DFT results

bare W(110), tetrakis(dimethylamido)hafnium adsorbed on a full inhibitor layer of butyl(dimethylamino)dimethylsilane (bound by SiMe2(nBu)(NMe2) → SiC8H20N* + ½ H2; 2.0 per nm²), less one molecule per cell,, 1.48 nm² cell | transition-state theory on rev-vdW-DF2//r2SCAN+rVV10 (remark: not checked against measurements; with estimated vibrations) | base-10 logarithm of the rate constant for desorption of the intact molecule in s⁻¹ at 150 °C: 11.8
α-cristobalite SiO2(101) slab with single (Q3) silanols at a coverage of 4.9 nm⁻², N atom (in C10H31N5Ta; bonded to H, 2 C and Ta) of reacted Ta(NMe2)5 (turned into C10H31N5Ta (with H from the slab, on O)), coverage 0.61 per nm² | HSE06 ΔSCF on r2SCAN+rVV10 geometries (remark: not checked against measurements; other products may be lower) | core-level N 1s binding-energy shift (relative to N bonded to 2 C and Ta in gaseous Ta(NMe2)5, the mean over its unlike such atoms): 2.30 eV
reaction of adsorbed NH3 with adsorbed Cl to give adsorbed NH2 and adsorbed HCl on Rh(111) pre-covered with 4.0 Cl atoms per nm², 1.01 nm² cell | harmonic transition-state theory on optB88-vdW//rev-vdW-DF2 (remark: the same calculation in rev-vdW-DF2 missed its lab check on clean surfaces' barriers; only an estimate, as no saddle converged) | common logarithm of the rate constant of the forward reaction in s⁻¹ per site, at 200 °C and unit coverages: -3.4 | common logarithm of the rate constant of the forward reaction in s⁻¹ per site, at 300 °C and unit coverages: -0.6 | common logarithm of the rate constant of the forward reaction in s⁻¹ per site, at 400 °C and unit coverages: 1.4
Zr(NMe2)4 adsorbed on fluorinated monoclinic ZrO2(-111), with 18.0 F per nm², coverage 0.75 per nm², intact | r2SCAN+rVV10 (remark: the surface is metastable, as it has a lower form; a bond of the surface opens) | Q_Bader(adsorbate), net: 0.52 e | vacuum level shift upon adsorption: -2.04 eV